- hexagonal La2O3 [P-3m1, trigonal], Hf-O pair (Hf_La–O_i), in its lowest form at each charge: HSEsol (remark: not checked against measurements) transition level above valence band (+1/-1) 1.96 eV, pressure coefficient of the transition level's height above the valence band (+1/-1) 12 meV/GPa, pressure coefficient of the transition level's depth below the conduction band (+1/-1) -11 meV/GPa
- Sb2Te3, Te knock-on, tetradymite structure, bonded to 3 Sb, 140-atom cell at 0 K, at r2SCAN+rVV10's lattice, kicked about 3° off the line of one of its bonds, towards that neighbour, 3° from pointing at a bonded neighbour, 53° from the c axis, on a line that passes 0.2 Å from the Sb atom 3.0 Å ahead, one trajectory after a recoil of 35.7 eV: r2SCAN molecular dynamics (remark: may depend on the cell's size, as an interstitial ended nearer an image of its vacancy; a replacement chain ran right across the periodic cell, so a large crystal's damage may differ) number of vacant Sb sites left 0.00, number of vacant Te sites left 1, number of atoms left out of place (interstitial, shifted or on another element's site) 5, number of atoms that took a like atom's site 1, final distance of the struck atom from its site 1.0 Å
- In-Ga-Zn oxide (amorphous, 1:1:2 metal atomic ratio), Zn atom (bonded to 4 O; 3.51 Å from the defect) at an O vacancy (charge 0; the missing O was bonded to 1 Ga and 3 Zn; nearest metals Ga at 1.4 Å, Zn at 1.7 Å, Zn at 1.7 Å, Zn at 2.3 Å and Zn at 3.3 Å): DFT-r2SCAN (remark: such values missed their lab check; a learned potential made the glass) quadrupole coupling C_Q of ⁶⁷Zn 19.4 MHz, field-gradient asymmetry η 0.76
- surface reaction cyclo[CH2CH2CH2CH2CH2]* -> cyclo[CH2CH2CH2CH2CH]* + H* on the (110) face of D0₂₃ ZrAl3, Al-terminated: rev-vdW-DF2 (remark: not checked against measurements) reaction energy (each species adsorbed separately) 0.19 eV
- Nb_3/H:Si(100)-(2×1), each dimer atom singly H-capped, lowest form found, including any reaction with the surface: rev-vdW-DF2 (remark: the same calculation in r2SCAN+rVV10 missed its lab check; an atom lies within the surface; it reacts with the surface, and a lower structure may well be missing; the program warned about an electronic state) binding energy per atom against free atoms (positive if bound) 5.86 eV
- InGaZnO4 [P2/m, monoclinic], W-F pair (W_In–F_i), Ga and Zn ordered in rows, charge +1, spin 1/2, on the In site with 6 O at a mean 2.19 Å, about Cs symmetry, nucleus: O with 1 Zn at 2.05 Å, 1 W at 2.08 Å and 2 In at 2.13 to 2.19 Å, 2.08 Å from the atom with the most spin, mean of 2 alike: DFT-HSE06 (remark: sensitive to the k-mesh) isotropic ¹⁷O hyperfine coupling a -1.34 MHz, axial ¹⁷O hyperfine coupling b (A∥ = a + 2b) -3.99 MHz, quadrupole coupling eQVzz/h of ¹⁷O -0.82 MHz, field-gradient asymmetry η 0.67, net spin on the atom (in its Voronoi cell) 0.039 electrons, net p spin on the atom (in its PAW sphere) 0.006 electrons
- MoSi2 [I4/mmm, tetragonal], vacancy-mediated migration of Pd, on Si's site, paired with a vacancy of Si, rich limits set by the pure elements or spontaneous vacancies, ignoring other compounds: RPBE on r2SCAN geometries (remark: the same calculation in r2SCAN missed its lab check; may not be converged with the cell's size; an upper bound; diffusion in real samples may be far faster) activation energy of diffusion with equilibrium vacancies (Mo-rich) 2.24 eV, activation energy of diffusion with equilibrium vacancies (Si-rich) 2.93 eV
- zinc-blende GaP [F-43m], Cu on Ga's site, charge -1, spin 1/2, about C1 symmetry, nucleus: P with 1 Cu at 2.29 Å and 3 Ga at 2.33 to 2.36 Å, 2.29 Å from the atom with the most spin: DD-PBE0 on HSE06 geometries net spin on the atom (in its Voronoi cell) 0.102 electrons
- clean Al(111) surface, surface Al atom (bonded to 9 Al, and to C of the adsorbate; 0.1 Å above the adsorbate-free surface's top heavy atom) beside reacted hexafluorobutadiene (split into 2 × F (on Al) and C4F4 (on Al)), coverage 0.91 per nm²: r2SCAN ΔSCF on r2SCAN+rVV10 geometries (remark: its lab check passed, but had no case like this; other products may be lower) core-level Al 2p3/2 binding energy (from the Fermi level, calibrated to one measured line) 72.77 eV, core-level Al 2p3/2 binding-energy shift (relative to the substrate's own line) 0.12 eV, initial-state part of the Al 2p3/2 shift (relative to the substrate's own line) 0.08 eV, final-state (screening) part of the Al 2p3/2 shift (relative to the substrate's own line) 0.04 eV
- GaAs (110) surface, bare before adsorption, with 8.9 × 10¹⁴ Br atoms/cm² adsorbed, reaction HBr(g) → Br(surface) + 1/2 H2(g), 1.35 nm² cell: HSE06//r2SCAN+rVV10 (remark: r2SCAN+rVV10 missed its lab check on metals; a rebuilt layer, which a real surface needn't reach) mean reaction energy (from zero up to this coverage) -0.75 eV
- amorphous Ga-Zn oxide (Ga:Zn = 1:1), Ga atom (neighbours O at 1.82, 1.87, 1.88, 2.08 and 2.28 Å; nearest metal Zn at 2.90 Å; 2.42 Å from the defect) at interstitial H (charge +1; as a hydroxyl; nearest metals Zn at 2.4 Å, Ga at 2.4 Å, Zn at 2.4 Å, Ga at 2.6 Å and Zn at 3.0 Å): LAK ΔSCF on r2SCAN geometries (remark: not checked against measurements; a learned potential made the glass; without the cell's charged background, about 0.2 eV higher per unit of positive charge) core-level Ga 2p binding-energy shift (relative to its element's mean in the defect-free film) 0.80 eV
- CH3CH(CH2)NC(CH2)NCH(CH3)CH3* dissociation to CH3CH(CH3)NC(CH2)NCH(CH2)CH2* and H* on NiSi(010) with mixed Ni/Si termination (indexed with b < a < c): r2SCAN+rVV10//rev-vdW-DF2 (remark: the same calculation in rev-vdW-DF2 missed its lab check; the surface itself rearranges) activation barrier from the adsorbed reactant 1.03 eV
- amorphous In-Ga-O with In:Ga = 1:5, Ga atom (neighbours O at 1.82, 1.86, 1.87 and 1.94 Å; nearest metal Ga at 2.99 Å; 4.05 Å from the defect) at an O vacancy holding one H (charge 0; as H on metal; the missing O was bonded to 3 Ga; nearest metals Ga at 2.1 Å, Ga at 2.3 Å, Ga at 2.5 Å, Ga at 3.2 Å and In at 3.4 Å): LAK on r2SCAN geometries (remark: a learned potential made the glass; this form is never the stable one in HSE06) net s spin on the atom (in its PAW sphere) 0.011 electrons, net p spin on the atom (in its PAW sphere) 0.016 electrons, net d spin on the atom (in its PAW sphere) 0.011 electrons
- In2O3 (amorphous), O atom (bonded to 4 In; 2.74 Å from the defect) at interstitial H (charge -1; as H on metal; nearest metals In at 1.8 Å, In at 2.0 Å, In at 3.1 Å, In at 3.2 Å and In at 3.2 Å): HSE06 on r2SCAN geometries (remark: such values missed their lab check; a learned potential made the glass; usually not the lowest form at this charge) quadrupole coupling C_Q of ¹⁷O 3.03 MHz
- hydroxyl-terminated monoclinic ZrO2 (-111) (terminal OH: 2.3 nm⁻², bridging OH: 2.3 nm⁻², H2O: 2.3 nm⁻²), Zn atom (in C2H5Zn; bonded to C, and to 3 O of the surface) of the adsorbed product of the step O-H* + ZnEt2 → O-ZnEt* + C2H6, coverage 0.75 per nm²: r2SCAN ΔSCF on r2SCAN+rVV10 geometries (remark: its lab check passed, but had no case like this; its calibration, in a metal, may not carry over; the product may have lower forms) core-level Zn 2p3/2 binding energy (from the vacuum level of the adsorbate-free surface, calibrated to one measured line) 1026.14 eV
- gaseous Ir(NH2)F5: ωB97M-V//ωB97X-D3(BJ) (remark: the doublet is spin-contaminated, so the true gap may be twice this; strong spin-orbit coupling is left out) energy of the doublet relative to the quartet 8.5 kJ/mol